Compound & Symmetry & System & Functional & Result \\
\hline
Lu$_6$IrO$_{12}$ & R$\bar{3}$ & at 300 K & DFT-r2SCAN & κ$_L$,a 3.7 W/mK; LTC along the b-axis 3.7 W/mK; lattice thermal conductivity along the c axis 4.9 W/mK \\
LaSF & P63/mmc & at 600 K & DFT-r2SCAN & lattice thermal conductivity (k$_L$) 2.1 W/mK; k$_L$ (no isotope scattering) 2.1 W/mK; phonon thermal conductivity κ$_{ph}$ in grains of size 100 nm 1.8 W/mK; lattice thermal diffusivity α$_L$ 1.0 mm²/s; constant-volume heat capacity 2.06 MJ/(m³ K); heat-capacity-weighted anharmonic linewidth-to-frequency ratio in percent 5.2 \\